transition-state theory on HSE06-D3(BJ)//r2SCAN+rVV10 gives H2O adsorbed on a full inhibitor layer of butylphosphonic acid (bound by BuPO3H2 + OH* → PC4H10O3* + H2O; 0.7 per nm²) on methylated a-SiO$_{2}$ slab modeling SiOCH, bearing 2.8 Si-CH$_{3}$ groups and 1.4 OH groups per nm² (slab cell with a surface area of 1.45 nm²) (remark: r2SCAN+rVV10 missed its lab check on layers' densities and losses; one patch of a glass that a learned potential made; the slab may have a lower form) a Arrhenius activation energy of molecular desorption (250 °C) of 0.40 eV, a log10 of the rate constant of molecular desorption in s⁻¹ (150 °C) of 11.0, a log10 of the rate constant of molecular desorption in s⁻¹ (250 °C) of 12.0, a log10 of the rate constant of molecular desorption in s⁻¹ (350 °C) of 12.6 and a log10 of the rate constant of molecular desorption in s⁻¹ (450 °C) of 13.0.
transition-state theory on ωB97M-V//r2SCAN+rVV10 gives dimethylbis(methylcyclopentadienyl)hafnium adsorbed on a full inhibitor layer of (dimethylamino)trimethylsilane (bound by SiMe3(NMe2) + H* → SiC3H9* + C2H7N; 2.5 per nm²), less one molecule per cell, on amorphous HfO$_{2}$ with 6.7 OH per 100 Å² of surface (slab cell with a surface area of 1.19 nm²) (remark: not checked against measurements; one patch of a glass that a learned potential made; with estimated vibrations) a Arrhenius activation energy of molecular desorption (250 °C) of 1.13 eV, a log10 of the rate constant of molecular desorption in s⁻¹ (150 °C) of 4.9, a log10 of the rate constant of molecular desorption in s⁻¹ (250 °C) of 7.5 and a log10 of the rate constant of molecular desorption in s⁻¹ (350 °C) of 9.2.
transition-state theory on optB88-vdW//r2SCAN+rVV10 gives PCl3 adsorbed on amorphous Al$_{2}$O$_{3}$ with 7.2 OH per 100 Å² of surface (slab cell with a surface area of 1.11 nm²) (remark: not checked against measurements; includes a surface proton's move; one patch of a glass that a learned potential made; the slab has a lower form) a Arrhenius activation energy of molecular desorption (250 °C) of 0.71 eV, a log10 of the rate constant of molecular desorption in s⁻¹ (150 °C) of 8.4, a log10 of the rate constant of molecular desorption in s⁻¹ (250 °C) of 10.1, a log10 of the rate constant of molecular desorption in s⁻¹ (350 °C) of 11.2 and a log10 of the rate constant of molecular desorption in s⁻¹ (450 °C) of 11.9.
transition-state theory on optB88-vdW//r2SCAN+rVV10 gives bis(ethylcyclopentadienyl)ruthenium adsorbed on a full inhibitor layer of pivalic acid (bound by tBuCOOH + NH2* → C5H9O2* + NH3; 3.4 per nm²), less one molecule per cell, on amorphous Si3N4 with 4.3 NH2 and 4.3 NH per nm² (1.16 nm² cell) (remark: not checked against measurements; one patch of a glass that a learned potential made; the slab has a lower form; with estimated vibrations) a Arrhenius activation energy of molecular desorption (250 °C) of 1.00 eV, a log10 of the rate constant of molecular desorption in s⁻¹ (150 °C) of 6.3, a log10 of the rate constant of molecular desorption in s⁻¹ (250 °C) of 8.6 and a log10 of the rate constant of molecular desorption in s⁻¹ (350 °C) of 10.2.
transition-state theory on optB88-vdW//r2SCAN+rVV10 gives H2O adsorbed on a full inhibitor layer of pivalic acid (bound by tBuCOOH → C5H9O2* + ½ H2; 3.4 per nm²) on bare Cu(111) (1.48 nm² cell) (remark: r2SCAN+rVV10 missed its lab check on layers' densities and losses) a Arrhenius activation energy of molecular desorption (250 °C) of 0.93 eV, a log10 of the rate constant of molecular desorption in s⁻¹ (150 °C) of 5.6, a log10 of the rate constant of molecular desorption in s⁻¹ (250 °C) of 7.7, a log10 of the rate constant of molecular desorption in s⁻¹ (350 °C) of 9.2 and a log10 of the rate constant of molecular desorption in s⁻¹ (450 °C) of 10.2.
transition-state theory on optB88-vdW//r2SCAN+rVV10 predicts that (dimethylamino)trimethylsilane adsorbed on Ru(0001), with a full layer of H in fcc hollows (1.01 nm² cell) (remark: not checked against measurements; another reaction may be faster) has a Arrhenius activation energy of molecular desorption (250 °C) of 0.68 eV, a log10 of the rate constant of molecular desorption in s⁻¹ (150 °C) of 8.8, a log10 of the rate constant of molecular desorption in s⁻¹ (250 °C) of 10.4, a log10 of the rate constant of molecular desorption in s⁻¹ (350 °C) of 11.4 and a log10 of the rate constant of molecular desorption in s⁻¹ (450 °C) of 12.1.
transition-state theory on r2SCAN+rVV10 gives dicarbonyl(methylcyclopentadienyl)(nitrosyl)molybdenum adsorbed on a full inhibitor layer of (dimethylamino)trimethylsilane (bound by SiMe3(NMe2) → SiC5H14N* + ½ H2; 2.0 per nm²), less one molecule per cell, on clean W(110) (slab cell with a surface area of 1.48 nm²) (remark: not checked against measurements; with estimated vibrations) a Arrhenius activation energy of molecular desorption (250 °C) of 6.25 eV, a log10 of the prefactor of molecular desorption in s⁻¹ (250 °C) of 22.1, a log10 of the rate constant of molecular desorption in s⁻¹ (150 °C) of -52.4, a log10 of the rate constant of molecular desorption in s⁻¹ (250 °C) of -38.1 and a log10 of the rate constant of molecular desorption in s⁻¹ (350 °C) of -28.5.
transition-state theory on r2SCAN+rVV10 gives triisobutylaluminium adsorbed on clean Mo(110) (slab cell with a surface area of 1.54 nm²) a Arrhenius activation energy of molecular desorption (250 °C) of 3.09 eV, a log10 of the prefactor of molecular desorption in s⁻¹ (250 °C) of 20.8, a log10 of the rate constant of molecular desorption in s⁻¹ (150 °C) of -16.1, a log10 of the rate constant of molecular desorption in s⁻¹ (250 °C) of -9.0, a log10 of the rate constant of molecular desorption in s⁻¹ (350 °C) of -4.3 and a log10 of the rate constant of molecular desorption in s⁻¹ (450 °C) of -0.8.